Simulation summary

Formula; Case; Method; Remark; E_ads of the molecule (negative = bound) [eV]
OH-terminated amorphous HfO2 (6.7 OH nm⁻²); "HfCl4 adsorbed on a full inhibitor layer of p-toluidine (bound by toluidine + OH* → C7H8N* + H2O; 4.2 per nm²), less one molecule per cell,, A = 1.19 nm² per cell"; r²SCAN+rVV10; "not checked against measurements; includes a rearrangement of the surface; it binds more strongly between the inhibitors; one patch of a glass that a learned potential made"; -0.90
bare W(110); "MoCl5 adsorbed on a full inhibitor layer of 1,2-ethanedithiol (bound by ethanedithiol → C2H5S2* + ½ H2; 3.4 per nm²), less one molecule per cell,, 1.48 nm² cell"; optB88-vdW//r²SCAN+rVV10; "not checked against measurements; the inhibitors move aside, over an unknown barrier"; -5.19
clean (100)-oriented TiN surface; "H2 adsorbed on a full inhibitor layer of (dimethylamino)dimethyl(octyl)silane (bound by SiMe2(nOct)(NMe2) → SiC12H28N* + ½ H2; 1.1 per nm²), A = 1.78 nm² per cell"; r²SCAN+rVV10; "this method missed its lab check on layers' densities and losses; the reference surface relaxed to a lower form"; -0.10
Ru(0001), with a quarter layer of O in hcp hollows (2×2); "tricarbonyl(trimethylenemethane)ruthenium adsorbed on a full inhibitor layer of (dimethylamino)trimethylsilane (bound by SiMe3(NMe2) → SiC3H9* + C2H6N*; 1.1 per nm²), less one molecule per cell,, 1.76 nm² cell"; rev-vdW-DF2//r²SCAN+rVV10; not checked against measurements; -2.52
OH-terminated amorphous SiO2 (4.1 OH nm⁻²); "tricarbonyl(trimethylenemethane)ruthenium adsorbed on a full inhibitor layer of benzoic acid (bound by PhCOOH + OH* → C7H5O2* + H2O; 3.4 per nm²), A = 1.45 nm² per cell"; r²SCAN+rVV10; "not checked against measurements; one patch of a glass that a learned potential made; the slab has a lower form"; -0.60
Si(100)-(2×1), with one OH and one H on each dimer, and every OH on the same side of the row; (cyclopentadienyl)tris(dimethylamido)hafnium adsorbed, 1.18 nm² cell; ωB97M-V//r²SCAN+rVV10; not checked against measurements; -1.06
pristine Co(0001); "H2O adsorbed on a full inhibitor layer of acetic acid (bound by AcOH → C2H3O2* + ½ H2; 6.8 per nm²), A = 1.47 nm² per cell"; optB88-vdW//r²SCAN+rVV10; r2SCAN+rVV10 missed its lab check on layers' densities and losses; -0.60
pristine Cu(111); "bis(ethylcyclopentadienyl)ruthenium adsorbed on a full inhibitor layer of butyl(dimethylamino)dimethylsilane (bound by SiMe2(nBu)(NMe2) → SiC8H20N* + ½ H2; 1.3 per nm²), A = 1.48 nm² per cell"; optB88-vdW//r²SCAN+rVV10; not checked against measurements; -1.10
bare C54-TiSi2(001); "H2 adsorbed on a full inhibitor layer of acetic acid (bound by AcOH → C2H3O2* + H*; 3.2 per nm²), 1.57 nm² cell"; r²SCAN+rVV10; "this method missed its lab check on layers' densities and losses; the slab has a lower form"; -0.09
a-Si3N4 with 4.3 NH2/nm² and 4.3 NH/nm²; "tricarbonyl(trimethylenemethane)ruthenium adsorbed on a full inhibitor layer of phenol (bound by phenol → C6H5O* + H*; 1.7 per nm²), A = 1.16 nm² per cell"; ωB97M-V//r²SCAN+rVV10; "not checked against measurements; one patch of a glass that a learned potential made; the slab has a lower form"; -0.84
Mo(110), with half a layer of O in threefold hollows (2×1); "MoO2Cl2 adsorbed on a full inhibitor layer of (dimethylamino)trimethylsilane (bound by SiMe3(NMe2) → SiC3H9* + C2H6N*; 1.1 per nm²), less one molecule per cell,, 1.82 nm² cell"; optB88-vdW//r²SCAN+rVV10; not checked against measurements; -2.35
disordered RuO2 layer on Ru(0001), with 3.8 OH per nm² (a model of ruthenium's native oxide), carrying the product of WF6 → WF5* + F* (with further changes of bonds); H2 adsorbed, A = 1.57 nm² per cell; r²SCAN+rVV10; "not checked against measurements; one patch of a glass that a learned potential made; the precursor's own reaction is doubtful"; -0.10
amorphous MoO3, OH coverage 4.1 nm⁻² (native MoOx model); "tetrakis(dimethylamido)hafnium adsorbed on a full inhibitor layer of pyridine (bound by pyridine → C5H4N* + H*; 2.0 per nm²), A = 1.46 nm² per cell"; r²SCAN+rVV10; "not checked against measurements; one patch of a glass that a learned potential made"; -1.04
bare W2N(001) (tetragonal, β-Mo2N-type); HfCl4 adsorbed, A = 1.46 nm² per cell; optB88-vdW//r²SCAN+rVV10; "not checked against measurements; its electronic state is in doubt; the slab has a lower form"; -3.96
amorphous Al2O3 with 7.2 OH/nm² after Ru(chd)(CO)3 → Ru(chd)(CO)2* + CO; H2 adsorbed, A = 1.11 nm² per cell; HSE06-D3(BJ)//r²SCAN+rVV10; "not checked against measurements; one patch of a glass that a learned potential made; the slab has a lower form"; -0.12
Si0.5Ge0.5(100) with OH on the Si end and H on the Ge end of each dimer, placed on alternate sides of the row; "HfCl4 adsorbed on a full inhibitor layer of (dimethylamino)trimethylsilane (bound by SiMe3(NMe2) + H* → SiC3H9* + C2H7N; 3.3 per nm²), A = 1.22 nm² per cell"; rev-vdW-DF2//r²SCAN+rVV10; "not checked against measurements; one random arrangement of the alloy"; -0.30